Computed values

r²SCAN+rVV10 gives polar orthorhombic (Pca21) HfO2 with La on 3.12% of the cation sites, Sc on 3.12% of the cation sites and compensating vacancies on 1.56% of the O sites (stress-free, one quasi-random Hf30LaScO63 cell, lowest unconstrained path found for polarization reversal in 32 formula units) (remark: not checked against measurements) a polarisation switching barrier of 49.8 meV per formula unit.